DFT results

r2SCAN-L gives Au2CuIn in P4/mmm a density of states within about 0.2 eV of the Fermi level of 0.287 states/eV per atom and a mean Fermi velocity of 11.60 10⁵ m/s.